{"compound": "rutile ruthenium dioxide", "method": "optB86b-vdW", "m_spin(Ru) [μ_B]": 0.00}